{"formula": "Cu thermal ALD on the Cu(111) surface with alternating Cu(hfac)(cod) and O2 pulses, Cu(hfac)(cod) first", "case": "doses: 10 Pa for 2 s then 100 Pa for 10 s, with 5 s purges, cod: 1,5-cyclooctadiene, hfac: hexafluoroacetylacetonate", "xc": "a mean-field microkinetic model on optB88-vdW//rev-vdW-DF2 (worse than guessing on published processes)", "remark": "this model missed its lab check; the growth of metal is probably false, as such processes give oxides; the precursor already loosens a ligand as it lands; the model has no sink for the precursor's carbon, so any that stays limits growth; saturation is unsure, as dense layers rebuild the surface; no growth of Cu, with solid CuF2 favoured; that may be false, as this functional puts deposition too far uphill", "net Cu growth per cycle (400 °C) [atoms/nm²]": 0.00}